Computed values

## moly disilicide (#139), chlorine substitutional on silicon (Cl_Si)
PBEsol results
remark: not checked against measurements
E_f − E_f,min for Cl sites, Mo-rich limit bounded by zero native defect formation energy: 0.00 eV
E_f − E_f,min for Cl sites, Si-rich limit bounded by zero native defect formation energy: 2.36 eV
E_f − E_f,min for Cl sites at mid-range chemical potentials: 0.00 eV

## Ru2Si (#62), ruthenium-on-silicon antisite defect (Ru_Si)
r2SCAN + defect scattering theory results
remark: not checked against measurements
isotropic average of the dilute-limit defect resistivity per at.%: 43.1 μΩ cm per at.%
a-axis residual resistivity per atomic percent in the dilute limit: 50.9 μΩ cm per at.%
specific residual resistivity along the b axis (dilute limit): 29.3 μΩ cm per at.%
Δρ0,c per at.% in the dilute limit: 49.1 μΩ cm per at.%

## zinc(II) oxide, tantalum substitutional on zinc (Ta_Zn), dopant-favourable growth limit, (Δμ_Ta, Δμ_Zn) = (-2.73, 0) eV with respect to the elements
r2SCAN with HSE06 band edges results
remark: an unsure finite-size correction; not checked against measurements
defect formation energy at the valence band maximum (q = +3): -4.92 eV
defect formation energy with EF halfway between the VBM and CBM: -1.11 eV

## reaction chain-C6* → 2 CCC* on Al/Ni-terminated NiAl(110), chain-C6: a chain of bare carbon atoms
r2SCAN+rVV10//rev-vdW-DF2 results
remark: the same calculation in rev-vdW-DF2 missed its lab check
forward activation barrier from the adsorbed reactant: 1.35 eV

## water-induced Ga–As bond scission in aqueous Ga(OH)2(H2O)-AsH2 (a molecular model of GaAs), hydrolysis in pure water, 4 additional explicit water molecules
PBE0-D3(BJ)/SMD//B3LYP-D4 results
remark: this method missed its lab check; includes the metal's uptake of water; the metal may hold too few waters
Gibbs free energy of the reactant complex relative to the separated reactants at 25 °C: -14.9 kJ/mol
G(TS1) − G(separated reactants) for H transfer at 25 °C: 56.9 kJ/mol
relative Gibbs free energy of the intermediate at 25 °C (bond not yet cleaved, nothing new on the metal centre apart from water, separated reactants = 0): 31.1 kJ/mol
ΔG(separated reactants → product complex) at 25 °C: 6.7 kJ/mol

## gaseous B(OiPr), name: isopropoxoboron
ωB97X-D3(BJ) results
ZPE: 2.738 eV

## low-density a-InGaZnO4 model with ρ = 5.53 g·cm⁻³, Zn atom (bonded to 4 O; 2.50 Å from the defect) at interstitial H (charge +1; as a hydroxyl; nearest metals Zn at 2.5 Å, Ga at 2.5 Å, Zn at 2.5 Å, Ga at 2.7 Å and Zn at 3.0 Å)
HSE06 on r2SCAN geometries results
remark: such values missed their lab check; a learned potential made the glass; the sign means little, as η is near 1
nuclear quadrupole coupling constant C_Q of ⁶⁷Zn: 26.8 MHz

## H2* → 2 H* on Cp-precovered Ru(10-15) (2.4 Cp/nm²), slab area 1.69 × 10⁻¹⁴ cm² per cell
harmonic transition-state theory on optB88-vdW//rev-vdW-DF2 results
remark: the same calculation in rev-vdW-DF2 missed its lab check on clean surfaces' barriers; the search may have missed a lower arrangement of the layer
log10 of the backward rate constant in site⁻¹ s⁻¹ at 300 °C and unit coverages: 7.9
log₁₀ of the reaction probability per gas-surface collision at 300 °C, without blocking by the layer: 0.0

## Si–N bond cleavage in Si(OSiH3)3-NHSiH3 (silicon oxynitride cluster model) via acid hydrolysis with H3O⁺ in water, 3 added explicit waters, c(etchant) = 1 mol/L, along the associative path
ωB97M-V/C-PCM//B3LYP-D4 results
remark: this method missed its lab check; the change with temperature is unreliable; ωB97M-V's Si-N barriers are far below those from measured etch rates
common logarithm of the transition-state theory (TST) rate per bond per second in 1 molar etchant at 80 °C: 3.2
common logarithm of the transition-state theory (TST) rate per bond per second in 1 molar etchant at 160 °C: 3.1

## a-HfO2 (6.7 OH/nm²), trichloro(cyclopentadienyl)hafnium adsorbed on a full inhibitor layer of bis(dimethylamino)dimethylsilane (bound by SiMe2(NMe2)2 + H* → SiC4H12N* + C2H7N; 1.7 per nm²), less one molecule per cell,, 1.19 nm² supercell, gas pressure 10 Pa
transition-state theory on HSE06-D3(BJ)//r2SCAN+rVV10 results
remark: not checked against measurements; one patch of a glass that a learned potential made; with estimated vibrations
log10 θ_mol,eq (fractional, non-reactive) at 250 °C: -0.8

## Li3Au (#225), r2SCAN-optimized geometry
PBEsol results
remark: the lattice has imaginary phonons at 295 K in one or more functionals
ρ₀λ figure of merit in the constant-mean-free-path approximation: 12.3 ×10⁻¹⁶ Ω m²

## gaseous CuCp(NH3), name: ammine(cyclopentadienyl)copper
ωB97X-D3(BJ) results
shortest center-to-ligand Cu-C distance: 2.208 Å
maximum centre-to-ligand Cu–C distance: 2.246 Å
Cu–N separation: 1.978 Å
angle subtended at Cu by the cyclopentadienyl ring centre and the N atom: 177 degrees